At the TASK level, trigonal WCr₂O₈ (space group P3̄m1, No. 164) shows a computed bandgap of 0.00 eV.
At the B3LYP level, antiperovskite Ca₃NBi (at 1 gigapascals) shows a computed bandgap of 1.57 eV.
According to hybrid DFT (HSE06), La6Cu2SiGeSe14 (space group P3) (-3.6% uniaxial strain along [1-100], other dimensions held) has a computed bandgap of 2.29 eV.
At the HISS level, Ba3Ti2S7 (space group I4/mmm) (remark: doubtful) shows a computed bandgap of 0.95 eV.
According to r2SCAN+rVV10, tetragonal Ti₂FeH₂ (space group I4/mmm, No. 139) has a computed bandgap of 0.00 eV.
According to hybrid DFT (HSE06), orthorhombic AgAuO₂ (space group Cmcm, No. 63) has a computed bandgap of 1.63 eV.
According to RS-DDH, tetragonal HfZr₂TiO₈ (space group P4̄2m, No. 111) has a computed bandgap of 5.42 eV.
According to TASK, monoclinic Sn₂HfGeN₄ (space group Cm, No. 8) has a computed bandgap of 2.05 eV.